* CaIrGa₄ (Pmma): PET-MAD-S 1.6 (machine-learned potential) formation energy -0.55 eV/atom
* ordered CsCuS₀.₅Se₀.₅ (Amm2): HSE06 hybrid DFT formation energy -0.89 eV/atom